Computed values

- Zn4Hg4SeSTe6 (P1): PBEsol energy of formation -0.28 eV per atom
- Bi7Hf4Sb (I-42m): r2SCAN+SOC energy of formation -0.08 eV per atom
- PbSr2Ba2Te5 (Amm2): r2SCAN energy of formation -1.74 eV per atom
- Sc3NO3 (P2_1/m): r2SCAN energy of formation -3.31 eV per atom
- BaY2Ag3 (P4/mmm): LDA (remark: doubtful: it includes the strain energy of another functional's geometry) energy of formation -0.27 eV per atom
- D019 Ir3W (P6_3/mmc): r2SCAN+rVV10 energy of formation -0.36 eV per atom
- ScRbTe2 (R-3m): PET-OMat-S (machine-learned potential) energy of formation -1.24 eV per atom
- TiScLa2O6 (P2_1/c): r2SCAN+D3(BJ)-ATM (remark: doubtful: it includes the strain energy of another functional's geometry) energy of formation -3.71 eV per atom
- NbAuS3 (P2_1/m): rVV10 energy of formation -0.71 eV per atom
- Al3In3P2As3Sb (Pmm2): PET-OMAD-S (machine-learned potential) energy of formation -0.27 eV per atom
- Ag4Pt (I4/m): r2SCAN energy of formation -0.02 eV per atom
- Mo2O3 (R-3c): r2SCAN energy of formation -1.91 eV per atom
- Mn2CrSi (P4/mmm): MACE-MPA-0 (machine-learned potential) energy of formation -0.30 eV per atom
- CaS2O6 (R3): LDA (remark: doubtful: it includes the strain energy of another functional's geometry) energy of formation -2.04 eV per atom
- RhCoBaGe2 (I-4m2): r2SCAN energy of formation -0.56 eV per atom
- Os3RuTe4Se4 (C2/m): TPSS (remark: doubtful: it includes the strain energy of another functional's geometry) energy of formation -0.08 eV per atom
- AlGa3InAs3Sb2 (Cm): MACE-MPA-0+D3(BJ) (machine-learned potential) energy of formation -0.19 eV per atom
- Nb2Lu5LaO14 (C2/m): PBEsol energy of formation -3.40 eV per atom
- CsKNH5 (Cm): PBEsol energy of formation -0.29 eV per atom
- YS2 (C2/m): PBEsol energy of formation -1.82 eV per atom
- Cd2STe (I-42d): SevenNet-l3i5 (machine-learned potential) energy of formation -0.54 eV per atom
- Sr2MgZn (R3m): LDA (remark: doubtful: it includes the strain energy of another functional's geometry) energy of formation -0.01 eV per atom
- W3MoZr4Si4 (C2/m): PET-MAD-S 1.6 (machine-learned potential) energy of formation -0.63 eV per atom
- Ni4PdCo (P3m1): PBEsol energy of formation 0.06 eV per atom
- Hf3TiTe8 (R-3m), sheet, 1 layer: PET-OMat-S (machine-learned potential) (remark: doubtful: it includes the strain energy of another functional's geometry) energy of formation -0.79 eV per atom
- Pb3S2Se (P2_1/m): MS2 (remark: doubtful: it includes the strain energy of another functional's geometry) energy of formation -0.52 eV per atom
- HfZrTaTe6 (Cm): PET-OMat-S (machine-learned potential) (remark: doubtful: it includes the strain energy of another functional's geometry) energy of formation -0.67 eV per atom
- AuAgCs2Br6 (I4/mmm): optB88-vdW energy of formation -1.41 eV per atom
- Nb10Ge7 (P-31m): r2SCAN+rVV10 (remark: doubtful: it includes the strain energy of another functional's geometry) energy of formation -0.55 eV per atom
- Sn4PdIr2 (R-3m): vdW-DF (remark: doubtful: it includes the strain energy of another functional's geometry) energy of formation -0.10 eV per atom
- Pt3In8Ga (Pm-3m): PBEsol energy of formation -0.37 eV per atom
- Cu2PtRh (R3m): SOGGA (remark: doubtful: it includes the strain energy of another functional's geometry) energy of formation 0.00 eV per atom